Simulation summary

[r²SCAN] CoCu2SiO5 (space group C2/m, monoclinic), neutral Si_{Co} center, periodic cell with 36 atoms: max. atomic spin moment ms = 2.647 μ_B